- InSnSiN3 (space group P3m1): r2SCAN+rVV10 crystal density 6.11 g cm⁻³, E_compound − E_competing phases 269 meV/atom, crystal binding energy relative to isolated atoms 4.53 eV atom⁻¹, Fermi-level density of states 0.06 per eV per atom
- zirconium disulfide (space group Fd-3m): r2SCAN+rVV10 crystal density 3.68 g cm⁻³, crystal binding energy relative to isolated atoms 5.83 eV atom⁻¹ [observed: ZrS2 (C6 (CdI2 type), P-3m1): density 3.87 g/cm³ (298 K); ZrS2 (P-3m1): cohesive energy 5.98 eV per atom (heats of formation)]
- Fe15Al4Ge4O32 (space group R3): DFT-r2SCAN crystal density 5.08 g cm⁻³, E_compound − E_competing phases 54 meV/atom, crystal binding energy relative to isolated atoms 5.36 eV atom⁻¹
- diphosphorus pentoxide (space group P2_1/m): r2SCAN+rVV10 crystal density 2.91 g cm⁻³, E_compound − E_competing phases 32 meV/atom, crystal binding energy relative to isolated atoms 5.18 eV atom⁻¹ [observed: P4O10 (amorphous): cohesive energy 1626.8 kcal/mol, or 5.0389 eV per atom (atomization enthalpy at 298 K, thermochemical enthalpies); P4O10 (phase not stated): density 2300 kg/m³ (298 K)]
- BaMnTaN3 (space group Fddd): DFT-r2SCAN crystal density 7.82 g cm⁻³, E_compound − E_competing phases 5 meV/atom, crystal binding energy relative to isolated atoms 5.70 eV atom⁻¹
- K3LiGe4 (space group Pnma): DFT-r2SCAN crystal density 2.94 g cm⁻³, E_compound − E_competing phases -3 meV/atom, crystal binding energy relative to isolated atoms 2.78 eV atom⁻¹
- ScIn3O3 (space group P1): DFT-r2SCAN crystal density 6.21 g cm⁻³, E_compound − E_competing phases 51 meV/atom, crystal binding energy relative to isolated atoms 4.81 eV atom⁻¹, Fermi-level density of states 0.13 per eV per atom
- Mg3Al2Sb2 (space group R-3m): r2SCAN+rVV10 crystal density 3.79 g cm⁻³, crystal binding energy relative to isolated atoms 2.87 eV atom⁻¹, Fermi-level density of states 0.228 per eV per atom
- SrSnO (space group P21/m): DFT-r2SCAN crystal density 5.64 g cm⁻³, E_compound − E_competing phases 218 meV/atom, crystal binding energy relative to isolated atoms 4.40 eV atom⁻¹, Fermi-level density of states 0.07 per eV per atom
- CrIr2MoO10 (space group Pc): DFT-r2SCAN crystal density 7.71 g cm⁻³, crystal binding energy relative to isolated atoms 5.08 eV atom⁻¹, Fermi-level density of states 0.249 per eV per atom
- Cr3Ni3Pd (space group C2/m): DFT-r2SCAN crystal density 8.44 g cm⁻³, E_compound − E_competing phases 38 meV/atom, crystal binding energy relative to isolated atoms 4.08 eV atom⁻¹, Fermi-level density of states 0.80 per eV per atom
- Ga(HF2)F2 (space group P2_1/c): r2SCAN+rVV10 crystal density 3.87 g cm⁻³, E_compound − E_competing phases 25 meV/atom, crystal binding energy relative to isolated atoms 3.98 eV atom⁻¹